1. tetragonal ordered In0.8Ga0.2P (I-4): r²SCAN+D3(BJ)-ATM (remark: without LO-TO splitting) top optical phonon 359 cm-1
2. tetragonal ScMnAsO (P4/nmm): DFT-r2SCAN (remark: without LO-TO splitting) top optical phonon 514 cm-1
3. orthorhombic CaHP (Pnma): DFT-PBEsol (remark: without LO-TO splitting) top optical phonon 2107 cm-1
4. orthorhombic LuAt3 (Cmcm), fixed LaAt3 cell: rVV10 (remark: without LO-TO splitting) top optical phonon 109 cm-1
5. hexagonal BaAuSn (P63/mmc), biaxially strained by +0.75% in the (11-20) plane: DFT-r2SCAN (remark: without LO-TO splitting) top optical phonon 150 cm-1
6. Sc3Mn2Zn (P4/mmm): MACE-MPA-0 (machine-learned potential) (remark: without LO-TO splitting) top optical phonon 191 cm-1
7. trigonal Ti6N (P-31m), biaxially strained by +0.5% in the (0001) plane: PET-OMat-S (machine-learned potential) (remark: without LO-TO splitting) top optical phonon 539 cm-1
8. MgHg2Zn3S6 (P3m1), at 0.5 GPa: DFT-r2SCAN (remark: without LO-TO splitting) top optical phonon 392 cm-1
9. La4N2Te3 (C2/c): PET-OMAD-S (machine-learned potential) (remark: without LO-TO splitting) top optical phonon 447 cm-1
10. trigonal MgH2CdO2Cl2 (P3m1): DFT-HSE06 (remark: without LO-TO splitting) top optical phonon 3802 cm-1
11. tetragonal Cu3SbTe4 (I-42m): MACE-MPA-0 (machine-learned potential) (remark: without LO-TO splitting) top optical phonon 156 cm-1
12. trigonal CdZnSeTe (P3m1), ε_biax = -4.5% in the (0001) plane, all other strains zero: DFT-PBEsol (remark: without LO-TO splitting) top optical phonon 248 cm-1
13. cubic Pd2AgZn (Fm-3m), P = 16 GPa: DFT-r2SCAN (remark: without LO-TO splitting) top optical phonon 235 cm-1
14. rhombohedral ordered HgS0.4Se0.6 (R3m): PET-OMAD-S (machine-learned potential) (remark: without LO-TO splitting) top optical phonon 267 cm-1
15. Sn3P4 (P-43m): DFT-PBEsol (remark: without LO-TO splitting) top optical phonon 308 cm-1
16. trigonal BaMgPd2Zn2 (P-3m1), ε_biax = +1% in the (11-20) plane, all other strains zero: DFT-r2SCAN (remark: without LO-TO splitting) top optical phonon 234 cm-1